Formula	Space group	Case	Functional	Remark	ΔE<sub>sub</sub> [eV]
GaLaMg	P31m	lithium substituting for magnesium (Li<sub>Mg</sub>), 1/9 substitution	DFT (PBE)	doubtful: it includes the strain energy of another functional's geometry	0.15
Hf3TiC2N2	P4mm	F substituting for N (next to 2 Hf and 4 Ti), 1 in 8	DFT (PBE)	-	-0.99
GeSb2Te4	R3m	Au substituting for Ge, 1 in 4	PET-OMat-S (machine-learned potential)	doubtful: it includes the strain energy of another functional's geometry	0.32
Ga<sub>4</sub>SeS<sub>3</sub>	P1	mercury substituting for gallium (Hg<sub>Ga</sub>) (site 2 of 4), 1/16 substitution	PBE+D3(BJ)	-	1.63
MoWO<sub>2</sub>S<sub>2</sub>	P-6m2	aluminum substituting for molybdenum (Al<sub>Mo</sub>), (0001) biaxial strain ε<sub>∥</sub> = -1% (ordered-cell indexing), 1 of 4 sublattice sites	PBE+D3(BJ)	-	0.92
Pt<sub>5</sub>La	P6/mmm	strontium substituting for lanthanum (Sr<sub>La</sub>), 1/6 substitution	DFT (PBEsol)	-	1.36
filled skutterudite Ru<sub>4</sub>LaP<sub>12</sub>	-	iridium substituting for ruthenium (Ir<sub>Ru</sub>), 1/8 substitution	BLYP	doubtful: it includes the strain energy of another functional's geometry	-0.92
GaSb-I	-	cadmium substituting for gallium (Cd<sub>Ga</sub>), 1/16 substitution	PET-MAD-S 1.6+D3(BJ) (machine-learned potential)	-	0.47
Co<sub>9</sub>S<sub>8</sub>	I4/mmm	manganese substituting for cobalt (Mn<sub>Co</sub>) (7-fold site), 1/18 substitution	PET-OMat-S (machine-learned potential)	-	-0.16
PbSiGe<sub>2</sub>	R3m	bismuth substituting for lead (Bi<sub>Pb</sub>), 1/7 substitution	PET-MAD-S 1.6 (machine-learned potential)	-	0.15
SnCdSb<sub>2</sub>	R3m	aluminum substituting for tin (Al<sub>Sn</sub>), 1/7 substitution	DFT (LDA)	doubtful: it includes the strain energy of another functional's geometry	-0.23
ZnCdMg<sub>2</sub>S<sub>4</sub>	R3m	chlorine substituting for sulfur (Cl<sub>S</sub>) (next to 3 Mg and 1 Zn), 1/16 substitution	DFT (r2SCAN)	doubtful	1.38